## TiTa4Mn5 (110) surface [P4/mmm], 4.3 Å slab
PET-OMat-S (machine-learned potential) results
surface formation energy: 2.5 J/m2

## Cs2PoAt6 [Fm-3m], (111) surface, 13.8 Å film
hybrid DFT (HSE06) results
surface formation energy: 0.0 J/m2

## YbAuSb (10-10) surface [P63mc], 12.1 Å slab
r²SCAN+D4+SOC results
remark: doubtful: it includes the strain energy of another functional's geometry
surface formation energy: 1.1 J/m2

## Sr2PdAl (11-20) surface [R3m], 8.7 Å slab
HSE03 results
remark: doubtful: it includes the strain energy of another functional's geometry
surface formation energy: 0.6 J/m2

## BeCN2 (100) surface [I-4m2], 8.9 Å slab
PET-MAD-S 1.6 (machine-learned potential) results
surface formation energy: 0.4 J/m2

## Cd2HgZn2Se5 (11-20) surface [R3m], 6.3 Å slab
DFT (r2SCAN) results
surface formation energy: 0.3 J/m2

## CsRbPdSe2 [Imm2], (100) surface, 3.8 Å film
r²SCAN+SOC results
remark: doubtful: it includes the strain energy of another functional's geometry
surface formation energy: 0.5 J/m2

## TaW2Mo (110) surface [P4mm], 6.7 Å slab
r²SCAN+D3(BJ)-ATM results
surface formation energy: 3.6 J/m2

## ZnInGeAs3 [Cm], (010) surface, 6.1 Å film
r²SCAN+D3(BJ)-ATM results
surface formation energy: 0.8 J/m2

## La3Cu4P4O2 (101) surface [I4/mmm], 3.9 Å slab
DFT-PBEsol results
surface formation energy: 1.1 J/m2

## Au3Sb2 (010) surface [Pbam], 16.8 Å slab
HISS+SOC results
remark: doubtful: it includes the strain energy of another functional's geometry
surface formation energy: 0.5 J/m2

## Fe2CoPt3 (010) surface [Cmmm], 5.7 Å slab
DFT-PBEsol results
surface formation energy: 2.6 J/m2

## MgCd2STe2 (11-20) surface [P3m1], 11.0 Å slab
WC results
remark: doubtful: it includes the strain energy of another functional's geometry
surface formation energy: 0.3 J/m2

## Ag3Cu (11-20) surface [P-6m2], 4.2 Å slab
DFT (LDA) results
remark: doubtful: it includes the strain energy of another functional's geometry
surface formation energy: 1.4 J/m2

## Cs5CuSb2 (11-20) surface [R-3m], 9.5 Å slab
DFT-PBEsol results
surface formation energy: 0.3 J/m2

## CaSn2S3 (110) surface [I4/mmm], 5.7 Å slab
DFT-PBEsol results
surface formation energy: 0.2 J/m2

## VP4 [C2/c], (001) surface, 10.8 Å film
MS1 results
remark: doubtful: it includes the strain energy of another functional's geometry
surface formation energy: 0.9 J/m2

## Hg2InSe (110) surface [C2/m], 7.8 Å slab
DFT (r2SCAN) results
remark: doubtful: it includes the strain energy of another functional's geometry
surface formation energy: 0.2 J/m2

## MgCoAs [Pnma], (010) surface, 3.9 Å film
PET-OMat-S (machine-learned potential) results
surface formation energy: 0.9 J/m2

## VTaO4 (010) surface [P21/c], 4.7 Å slab
DFT-PBEsol results
surface formation energy: 1.2 J/m2

## Ti3Au5 (110) surface [P4/mmm], 4.8 Å slab
DFT-PBEsol results
surface formation energy: 1.4 J/m2

## AuAg (001) surface [Imma], 16.2 Å slab
DFT-PBEsol results
surface formation energy: 1.2 J/m2

## HfTe4 [P4/mcc], (110) surface, 18.4 Å film
PET-OMat-S (machine-learned potential) results
surface formation energy: 0.1 J/m2

## Y2RhSn (100) surface [P21/m], 11.6 Å slab
r²SCAN+SOC results
remark: doubtful: it includes the strain energy of another functional's geometry
surface formation energy: 1.1 J/m2